Computed values

* hexagonal Lu₃O (space group P6₃/mcm), at the lattice parameters of Sc₃O: HSE12s+SOC electronic DOS in a window of about ±0.2 eV centered on the Fermi energy 0.695 states/eV per atom
* Y4Hf3 (space group I4/mmm), +3% biaxial strain in the (001) plane: PBEsol (remark: doubtful: the average over energy may be far from the value at the Fermi level itself, and can even change the other way) electronic DOS in a window of about ±0.2 eV centered on the Fermi energy 1.590 states/eV per atom
* monoclinic I₄NbZn (space group C2/m): r2SCAN+D3(BJ) electronic DOS in a window of about ±0.2 eV centered on the Fermi energy 0.746 states/eV per atom
* CuZnGa2 (space group Cmcm), -2% biaxial strain in the (010) plane: r2SCAN electronic DOS in a window of about ±0.2 eV centered on the Fermi energy 0.239 states/eV per atom, strain energy per atom 6.946 meV/atom, average in-plane stress (σxx + σyy)/2 (tensile > 0) -3.466 GPa
* tetragonal CoTa (space group P4/nmm): r2SCAN+SOC electronic DOS in a window of about ±0.2 eV centered on the Fermi energy 0.763 states/eV per atom, largest on-site spin moment 1.525 μB, magnitude of the largest atomic orbital magnetic moment 0.072 μB
* monoclinic FeZr₅ (space group C2/m): vdW-DF-C09 electronic DOS in a window of about ±0.2 eV centered on the Fermi energy 1.157 states/eV per atom
* orthorhombic CaO₅PdSr₂ (space group Immm), at the lattice parameters of BaSr₂PdO₅: r2SCAN electronic DOS in a window of about ±0.2 eV centered on the Fermi energy 0.199 states/eV per atom
* orthorhombic CGeSi₂ (space group Pmc2₁), under biaxial strain of -1% in the (100) plane: r2SCAN-L electronic DOS in a window of about ±0.2 eV centered on the Fermi energy 0.057 states/eV per atom, strain energy per atom 3.194 meV/atom, average in-plane stress (σxx + σyy)/2 (tensile > 0) -3.271 GPa
* orthorhombic Gd₂NiZn₃ (space group Pmm2), ε_[010] = +1.5%, uniaxial: r2SCAN electronic DOS in a window of about ±0.2 eV centered on the Fermi energy 0.667 states/eV per atom, spin polarization P close to the Fermi level 13.23 %, largest on-site spin moment 6.910 μB
* cubic AuFe₄Mo (space group F-43m): r2SCAN (remark: doubtful) electronic DOS in a window of about ±0.2 eV centered on the Fermi energy 0.734 states/eV per atom, spin polarization P close to the Fermi level -24.05 %, largest on-site spin moment 2.541 μB
* tetragonal Ir₄Ru₃ (space group I4/mmm), at the lattice parameters of Ni₃Ir₄: OFR2 electronic DOS in a window of about ±0.2 eV centered on the Fermi energy 0.882 states/eV per atom
* tetragonal B₂CuLa₂N₂Rh (space group P-4m2): BLYP electronic DOS in a window of about ±0.2 eV centered on the Fermi energy 0.464 states/eV per atom
* orthorhombic Nb₅Pb (space group Cmmm): r2SCAN electronic DOS in a window of about ±0.2 eV centered on the Fermi energy 0.794 states/eV per atom
* tetragonal Hf₂MnRh (space group P4/mmm): HSE06 electronic DOS in a window of about ±0.2 eV centered on the Fermi energy 0.194 states/eV per atom
* monoclinic Ni₂Pd₆Ta (space group C2/m): PBEsol electronic DOS in a window of about ±0.2 eV centered on the Fermi energy 0.918 states/eV per atom
* orthorhombic Au₂GaMg₂ (space group Immm), +3% (010) biaxial strain, out-of-plane dimension fixed: r2SCAN electronic DOS in a window of about ±0.2 eV centered on the Fermi energy 0.284 states/eV per atom, strain energy per atom 17.75 meV/atom, average in-plane stress (σxx + σyy)/2 (tensile > 0) 4.707 GPa
* InMnAu2 (space group Fm-3m), on the lattice of MgMnAu2: LDA electronic DOS in a window of about ±0.2 eV centered on the Fermi energy 0.381 states/eV per atom, average Fermi velocity 8.093 10⁵ m/s, spin polarization P close to the Fermi level -18.87 %, largest on-site spin moment 3.577 μB
* tetragonal Te₂V₅ (space group I4/mmm): r2SCAN+D3(BJ) electronic DOS in a window of about ±0.2 eV centered on the Fermi energy 0.897 states/eV per atom
* YPd2Zn3 (space group P6/mmm): LDA electronic DOS in a window of about ±0.2 eV centered on the Fermi energy 0.555 states/eV per atom
* B4N2PSb (space group Cm), -2% biaxial strain in the (100) plane: HSE06 electronic DOS in a window of about ±0.2 eV centered on the Fermi energy 0.074 states/eV per atom
* monoclinic AgAl₅Co₂Ni₂ (space group P2/m): r2SCAN electronic DOS in a window of about ±0.2 eV centered on the Fermi energy 0.471 states/eV per atom
* A15 GeV₃, shear strain of +1.8% between the [110] and [001] directions: HSE06 electronic DOS in a window of about ±0.2 eV centered on the Fermi energy 0.956 states/eV per atom, strain energy per atom -0.261 meV/atom, shear stress τ 0.553 GPa
* Ir5Ni (space group Amm2), at 8 GPa: r2SCAN electronic DOS in a window of about ±0.2 eV centered on the Fermi energy 1.266 states/eV per atom
* Ti2NbRuN4 (space group P-6m2): r2SCAN electronic DOS in a window of about ±0.2 eV centered on the Fermi energy 0.501 states/eV per atom